Calculated properties

At the HSE06 on r2SCAN geometries level, an O atom (bonded to 2 In and 1 Ga at 1.83 to 2.18 Å) in low-density non-crystalline InGaZnO4 (mass density 5.24 g/cm³) (quenched structure 5, no defects) (remark: such values missed their lab check; a learned potential made the glass) shows a ¹⁷O quadrupole coupling constant (C_Q) of 6.03 MHz.